Calculated properties

| Formula | Space group | Case | Theory | Ionization potential (IP) [eV] |
|---|---|---|---|---|
| Ta2Se3 | P21/m | (010) surface, 5.0 Å film | HSE | 4.92 |